First-principles data

Within SevenNet-l3i5 (machine-learned potential), Cu_Rh in MnPRh (space group P31m, #157) (substitution level 1/9) is found to have a ΔE_sub of 0.7 eV. Within HSE, the (010) surface of Ca3Pt4Si2 (space group C2/m) (6.4 Å film) is found to have a density of states N(E) averaged over approximately E_F ± 0.2 eV of 0.338 states/eV per atom. BaCaCu2Si2 (11-20) (space group P-3m1, #164) (4.1 Å thick film) was studied in LDA, where its density of states N(E) averaged over approximately E_F ± 0.2 eV equals 1.001 states/eV per atom. Within SOGGA, Co2Ni3Pt5 (100) (space group C2/m, #12) (16.3 Å thick film) is found to have a density of states N(E) averaged over approximately E_F ± 0.2 eV of 1.337 states/eV per atom, an electron spin polarization in an energy window around E_F of -59.79 % and a largest local spin magnetic moment μ_spin of 2.005 μB. Within LDA, Br_S (next to 4 Zn) in MgS3Zn2 (space group P31m, #157) (substitution level 1/18) (remark: doubtful: it includes the strain energy of another functional's geometry) is found to have a ΔE_sub of 1.9 eV. Within GGA-PBEsol, V_Cu⁰ (site 1 of 5) in Cu15Ni (space group P-6m2, #187) (48-atom simulation cell, Cu-rich chemical potentials) is found to have an energy of formation of 1.3 eV. The (010) surface of Ba3Cu2O5 (space group Immm) (4.0 Å film) was studied in HSE12s+SOC, where its computed lowest direct band-gap energy E_dir equals 0.554 eV. Within HSE, TaMo3C2N2 (space group P-6m2) (remark: doubtful: it includes the strain energy of another functional's geometry) is found to have a formation energy per atom of -0.5 eV per atom. Al2BaSn2 (100) (space group P4/nmm, #129) (10.1 Å thick film) was studied in HSE (remark: doubtful: it includes the strain energy of another functional's geometry), where its specific surface energy equals 0.5 J m⁻². Within rev-vdW-DF2, Al2Br4I2Sn (space group P1, #1) is found to have a formation energy per atom of -1.0 eV per atom. Within TASK, P_Te in beta-O3Te (substitution level 1/8) is found to have a net spin magnetisation per cell of 0.999 μB and a largest local spin magnetic moment μ_spin of 0.152 μB. Within PET-OMat-S (machine-learned potential), Bi4UY3 (space group Pm-3m, #221) is found to have a S-wave velocity of the polycrystalline material of 1.723 km s⁻¹ and a Debye characteristic temperature from elastic data of 180.1 K. Within SevenNet-l3i5 (machine-learned potential), Al3Zn3Zr2 (space group Pmmm, #47) is found to have an atomic volume of 17 Å³/atom. Within r²SCANh, Ge_P in BO5PSr (space group P31, #144) (substitution level 1/9) (remark: doubtful: the cell isn't fully relaxed) is found to have a computed largest gap near E_F of 5.945 eV, a computed gap between the highest occupied and lowest unoccupied levels of 1.167 eV, a net spin magnetisation per cell of 1 μB and a largest local spin magnetic moment μ_spin of 0.348 μB. Al2BV2 (space group Amm2, #38) was studied in GGA-PBEsol, where its density of states N(E) averaged over approximately E_F ± 0.4 eV equals 0.636 states/eV per atom. As_Se (site 1 of 3) in ordered GaSe0.375S0.625 (space group P1, #1) (substitution level 1/6) was studied in LDA (remark: doubtful: it includes the strain energy of another functional's geometry), where its ΔE_sub equals 1.7 eV.